Computed values

Compound, System, Theory, Remark, Log10 of the forward rate constant in s⁻¹ (200 °C), Log10 of the forward rate constant in s⁻¹ (300 °C), Log10 of the forward rate constant in s⁻¹ (400 °C)
Al(CH3)3* → Al(CH3)2* + CH3* on Ru(0001) precovered with 13.8 Al atoms/nm², lateral cell area: 1.02 nm², harmonic transition-state theory on r²SCAN+rVV10//rev-vdW-DF2, "the same calculation in rev-vdW-DF2 missed its lab check on clean surfaces' barriers; an adsorbed state may be short-lived; the surface itself rearranges; may be too fast, as any rise to the separated fragments isn't counted", 13.0, 13.1, 13.1